DFT results

HfPd6In (P4/mmm, #123) was studied in DFT (PBEsol), where its calculated band gap equals 0.00 eV.

strontium pyrotantalate (Cmcm, #63) was studied in GW (G0W0@PBEsol), where its calculated band gap equals 4.66 eV. Measurements on it find a band gap of 4.5 eV.

Ti4TaV3Mn2 (Amm2, #38) (+2% [100] uniaxial strain) was studied in hybrid DFT (HSE06), where its calculated band gap equals 0.00 eV.

Within hybrid DFT (HSE06), Pb3SiGe4 (R3m) (on the lattice of Sn3SiGe4) is found to have a calculated band gap of 0.00 eV.

MgPd5 (Cmmm, #65) (biaxially strained by -1.2% in the (001) plane) was studied in hybrid DFT (HSE06), where its calculated band gap equals 0.00 eV.

Pt2SSe3 (Cm, #8) (external pressure of 6 GPa) was studied in r2SCAN+D3(BJ), where its calculated band gap equals 0.00 eV.

Ga3P2Bi (P3m1) (on the lattice of Ga3P2Sb) was studied in MVS, where its calculated band gap equals 0.00 eV.

Within DFT (r2SCAN), Mg3Cd3Se2Te4 (P3m1, #156) (biaxially strained by +0.5% in the (0001) plane) is found to have a calculated band gap of 1.50 eV.

Hf2V2C3N (Pmmm, #47) (in the unit cell of Hf2Ta2C3N) was studied in DFT (r2SCAN), where its calculated band gap equals 0.00 eV.

IrPS (Pmn21) was studied in MS2, where its calculated band gap equals 1.50 eV.

Within evGW@r2SCAN, silver metaborate (I-42d, #122) is found to have a calculated band gap of 3.44 eV.

Within hybrid DFT (HSE06), BeZnCd4S6 (Cm, #8) is found to have a calculated band gap of 2.74 eV.

beta-cristobalite silicon(IV) oxide (I-42d, #122) (biaxially strained by +3% in the (110) plane) was studied in GW (G0W0@PBE), where its calculated band gap equals 8.67 eV. Experiment gives unstrained SiO2 (phase not stated) a band gap of 9.0 eV (indirect).

Within DD-r2SCANH, half-Heusler TiCoAs (F-43m, #216) (external pressure of 4 GPa) is found to have a calculated band gap of 1.73 eV.

La2CuSi (Amm2, #38) was studied in hybrid DFT (HSE06), where its calculated band gap equals 0.00 eV.

Pd5Ag3 (Cmmm, #65) was studied in SCAN, where its calculated band gap equals 0.00 eV.